First-principles data

ZnIn$_2$GeN$_4$ (I$\bar{4}$2m), Na$_{\mathrm{i}}$ | r2SCAN (remark: with one Zn atom pushed out of its site, may include the filling of a band) | voltage on addition of one Na atom: -2.38 V